Within r²SCAN, tetragonal K3W2Si2N8(201) in P-4 is found to have a γ_surf of 1.07 J/m^2. The (121) surface of Tl3VO4 in Imm2 was studied in r2SCAN+rVV10, where its γ_surf equals 0.42 J/m^2. The (114) surface of LiMgCuAl in I-4m2 was studied in r²SCAN, where its γ_surf equals 1.07 J/m^2. orthorhombic Ti3BN(130) in Cmcm was studied in GGA-PBEsol, where its γ_surf equals 2.38 J/m^2. The (0001) surface of NaBeP in P63/mmc was studied in r2SCAN+rVV10 (remark: may be polar), where its γ_surf equals 1.27 J/m^2. perovskite KTaO3(211) was studied in r²SCAN, where its γ_surf equals 1.07 J/m^2. The (10-1) surface of Sc3TeS in P21/m was studied in r²SCAN, where its γ_surf equals 0.82 J/m^2. Within GGA-PBEsol, the (20-1) surface of Ti5Ga2 in P21/m is found to have a γ_surf of 2.17 J/m^2. Within r2SCAN+rVV10, hexagonal HfO2(0001) in P63/mmc is found to have a γ_surf of 0.23 J/m^2. monoclinic RaCu2ThS4(010) in Cm was studied in r²SCAN, where its γ_surf equals 0.75 J/m^2. monoclinic ZnGaAlGeN4(10-1) in P21 was studied in r²SCAN, where its γ_surf equals 1.97 J/m^2. Within r2SCAN+rVV10, orthorhombic Ba2BiInS5(210) in Pnma is found to have a γ_surf of 0.45 J/m^2.